First-principles data

Ba3In2As4(010) surface (C2/m), 8.8 Å film
functional: DFT (PBEsol)
electron affinity: 3.4 eV

Y5Ge4 (C2/m)
functional: r2SCAN+D3(BJ)-ATM
density of states within about 0.4 eV of the Fermi level: 0.539 states/eV per atom

ZrTi5C6(010) surface (C2/m), 9.3 Å film
functional: DFT-LDA
work function: 4.0 eV

Cd2Sn2AsSb3 (C2), Ag substituting for Cd, 1 in 8
functional: DFT (PBEsol)
calculated gap between filled and empty levels: 0.000 eV

Hf5NbIn2(100) surface (I4/mmm), 4.3 Å film
functional: DFT (r2SCAN)
surface energy: 1.6 J/m²

TiIrZnGa (F-43m), (110) surface, 12.9 Å film
functional: WC
work function: 4.5 eV

AlSi2O6 (C222), Ga substituting for Al, 1 in 4
functional: MACE-MPA-0 (machine-learned potential)
substitution energy: 3.4 eV

V5Al3 (I-4m2)
functional: hybrid DFT (HSE06)
calculated band gap: 0.0 eV

LuVNO (P4/mmm), neutral v_Lu center, 32-atom cell
functional: DFT (r2SCAN)
net spin moment of the cell: 3.001 μB
largest spin moment on one atom: 2.474 μB

BaInAs (Pnma)
functional: r2SCAN-L
density of states within about 0.4 eV of the Fermi level: 0.210 states/eV per atom

Ga8TeSe5S2 (P1)
functional: B1WC
calculated widest gap near the Fermi level: 1.797 eV
calculated gap between filled and empty levels: 1.797 eV

PtGeSb(001) surface (P2_1/c), 8.8 Å film
functional: DFT (PBEsol)
work function: 4.7 eV

Ge3SSeTe (Cm)
functional: rev-vdW-DF2
mean electron effective mass: 0.16 electron masses

Ag2HgGeS2Se2 (Fmm2), (110) surface, 11.5 Å film
functional: optPBE-vdW
remark: doubtful: it includes the strain energy of another functional's geometry
surface energy: 0.5 J/m²

Fe2Ga2S5 (P-3m1), ultrathin sheet, 1 layer
functional: v2-sregTM
remark: not the ground state
electron affinity: 4.3 eV

delafossite PdCoO2 (R-3m), Hf substituting for Co, 1 in 7
functional: r2SCAN+rVV10
density of states within about 0.4 eV of the Fermi level: 0.314 states/eV per atom

IrIn3(110) surface (Pnma), 8.3 Å film
functional: DFT (PBEsol)
surface energy: 1.0 J/m²

NiSiSe(010) surface (Pca2_1), 11.4 Å film
functional: hybrid DFT (HSE06)
calculated band gap: 0.6 eV

ordered Mg0.75Zn0.25Au(110) surface (P4/mmm), 6.9 Å film
functional: rev-vdW-DF2
remark: doubtful: it includes the strain energy of another functional's geometry
surface energy: 1.0 J/m²

PbSnSe2 (R3m), ultrathin sheet, 3 layers
functional: DFT-LDA
remark: doubtful
work function: 5.6 eV

Ca2Pd3Sb(10-10) surface (P6_3/mmc), 14.5 Å film
functional: hybrid DFT (HSE06)
remark: doubtful: it includes the strain energy of another functional's geometry
surface energy: 0.9 J/m²

HfMn2P2 (I4/mmm)
functional: TM
calculated band gap: 0.0 eV

La2LuScO6 (P-6m2)
functional: DFT (PBEsol)
remark: without LO-TO splitting
highest zone-center phonon frequency: 645 cm⁻¹

Co6Mg3AlSi2 (Immm)
functional: SevenNet-l3i5 (machine-learned potential)
volume: 12 Å³ per atom